Calculated properties

When LaAgCdSb2 in P3m1 is calculated with SCAN, the volume is 28.0 Å³/atom.
When Hf2TiSe3Te3 in P3m1 (under an applied pressure of 0.5 GPa) is calculated with rev-vdW-DF2, the volume is 26.6 Å³/atom.